| Crystal | Symmetry | Theory | Remark | Result |
|---|---|---|---|---|
| AgBPt₂ | R3m, #160 | DFT-PBEsol | - | elastic stiffness constant C44 51.53 GPa; isotropically averaged Drude plasma energy 5.343 eV; intraband plasma energy for polarisation parallel to the basal plane 5.134 eV; c-axis Drude plasma frequency 5.737 eV; ρ × λ (directional average) 15.48 10⁻¹⁶ Ω m²; ρλ perpendicular to the c-axis 15.84 10⁻¹⁶ Ω m² |
| Ag₂Al₂Mg | C2/m, #12 | EAM (force field) | doubtful: it relaxed to a cell whose proportions differ from the given one's by over 8% | bulk modulus B 82 GPa |